DFT results

When N substituting for C in Ge5Si2C [Cmm2] (1 in 4) is calculated with HISS, the density of states within about 0.4 eV of the Fermi level is 0.085 states/eV per atom.
We ran HSE06 on Ba3SrMg4 [P4/mmm] and found that its density of states within about 0.4 eV of the Fermi level is 0.830 states/eV per atom.
When Ti5NbAl6 [Immm] is calculated with r2SCAN, the density of states within about 0.4 eV of the Fermi level is 0.720 states/eV per atom.
When V_In⁰ (site 3 of 5) in In5GaP2Sb4 [Cm] (calculated in a cell of 24 atoms) is calculated with PBEsol (remark: doubtful: it relaxed to a cell whose proportions differ from the given one's by over 8%), the density of states within about 0.4 eV of the Fermi level is 0.332 states/eV per atom.
We ran LDA on Mn10B4GaGe [I422] and found that its density of states within about 0.4 eV of the Fermi level is 0.955 states/eV per atom, its spin polarisation near the Fermi level is 23.50 % and its largest spin moment on one atom is 1.717 μB.
We ran optB88-vdW on Sc2Pt4AlSi3 [P-4m2] and found that its density of states within about 0.4 eV of the Fermi level is 0.535 states/eV per atom.
When Ge_As (6-fold site) in WAs2 (tungsten diarsenide) [C2/m] (1 out of 24) is calculated with HSE06, the density of states within about 0.4 eV of the Fermi level is 0.284 states/eV per atom.
We ran r2SCAN on Ca6GaAu7 [P1] (distant dopant pair) and found that its density of states within about 0.4 eV of the Fermi level is 0.460 states/eV per atom.
When IrAlO4 [I4_1md] is calculated with r²SCAN+SOC, the density of states within about 0.4 eV of the Fermi level is 0.289 states/eV per atom.
When Mg substituting for Ti in TiV3 [Fm-3m] (1 in 8) is calculated with PBEsol, the density of states within about 0.4 eV of the Fermi level is 1.665 states/eV per atom.
We ran HSE06 on Cl_Se (next to 2 Sc and 4 Y) in YScSe2 [P4/mmm] (1 out of 16) and found that its density of states within about 0.4 eV of the Fermi level is 0.501 states/eV per atom.
We ran r2SCAN on Ge substituting for Bi in LiBi [P4/mmm] (1 in 16) and found that its density of states within about 0.4 eV of the Fermi level is 0.337 states/eV per atom.
We ran r2SCAN on Pd2Au [I4/mmm] and found that its density of states within about 0.4 eV of the Fermi level is 1.171 states/eV per atom.
When V_C⁰ (site 2 of 3) in HfZrCN [P3m1] (calculated in a cell of 36 atoms) is calculated with HSE06, the density of states within about 0.4 eV of the Fermi level is 0.210 states/eV per atom.
We ran PBEsol on Au_Cu (next to 6 Al and 6 Cu) in AgCu4Al3 [P3m1] (dopant: Au, 6.25%) and found that its density of states within about 0.4 eV of the Fermi level is 0.301 states/eV per atom.
We ran r2SCAN on V_Sc⁰ in Sc2HfS4 [Cmmm] (calculated in a cell of 28 atoms) and found that its density of states within about 0.4 eV of the Fermi level is 0.339 states/eV per atom.
When Ni substituting for Pt in Ti3Pt [Pm-3n] (1 in 8) is calculated with HSE06, the density of states within about 0.4 eV of the Fermi level is 0.861 states/eV per atom.
We ran PBEsol on a neutral C interstitial in CeCr2CSi2 [P4/mmm] (24-atom cell) (remark: doubtful) and found that its density of states within about 0.4 eV of the Fermi level is 1.080 states/eV per atom.
When Hf_Nb in Sc2NbSi2 [P4/mbm] (1 out of 6) is calculated with HISS, the density of states within about 0.4 eV of the Fermi level is 0.512 states/eV per atom.
We ran HSEsol on V_Zn⁰ (site 2 of 3) in MgPd6Zn5 [Cmmm] (calculated in a cell of 36 atoms) and found that its density of states within about 0.4 eV of the Fermi level is 0.187 states/eV per atom.
We ran WC on Sc2PSb [C2/m] and found that its density of states within about 0.4 eV of the Fermi level is 0.276 states/eV per atom.
When V_Sc⁰ in Sc2CoGa [P4/mmm] (calculated in a cell of 32 atoms) is calculated with r2SCAN, the density of states within about 0.4 eV of the Fermi level is 0.467 states/eV per atom, the spin polarisation near the Fermi level is 21.65 %, the net spin moment of the cell is 6.509 μB and the largest spin moment on one atom is 1.480 μB.
We ran rev-vdW-DF2 on As_Se in Nb3WSeTe7 [Cm] (1 out of 4) (remark: doubtful: the cells may differ in a second way, such as a distortion that only some of them made, so their differences needn't come from the stated change) and found that its density of states within about 0.4 eV of the Fermi level is 0.670 states/eV per atom.
We ran r2SCAN on PtPd3In4 [R-3m] and found that its density of states within about 0.4 eV of the Fermi level is 0.341 states/eV per atom.
We ran HSE06 on Rb_Ba in BaPtPdAl2 [Cmme] (1 out of 6) and found that its density of states within about 0.4 eV of the Fermi level is 0.463 states/eV per atom.
We ran BEEF-vdW on Bi_Mo in W2TiMoS8 [P3m1] (1 out of 4) and found that its density of states within about 0.4 eV of the Fermi level is 0.249 states/eV per atom.
When TaVAl6 [P4/mmm] is calculated with mBEEF, the density of states within about 0.4 eV of the Fermi level is 0.193 states/eV per atom.
We ran optPBE-vdW on V_Ti⁰ in Ti2ZnSn [P4/mmm] (calculated in a cell of 32 atoms) and found that its density of states within about 0.4 eV of the Fermi level is 0.853 states/eV per atom.
We ran r²SCAN+rVV10 on Hg_Al (8-fold site) in MnIr2Al3 [P4/mmm] (1 out of 12) and found that its density of states within about 0.4 eV of the Fermi level is 0.358 states/eV per atom, its spin polarisation near the Fermi level is -22.88 %, its net spin moment of the cell is 11.52 μB and its largest spin moment on one atom is 3.113 μB.
When NbRuIr2 [P4/mmm] is calculated with r2SCAN, the density of states within about 0.4 eV of the Fermi level is 0.657 states/eV per atom.
When Au_Pd (4-fold site) in La2Pd3AgP4 [C222] (1 out of 9) is calculated with PBEsol, the density of states within about 0.4 eV of the Fermi level is 0.329 states/eV per atom.
We ran r²SCAN+SOC on TaMoC2 [P-3m1] and found that its density of states within about 0.4 eV of the Fermi level is 0.571 states/eV per atom.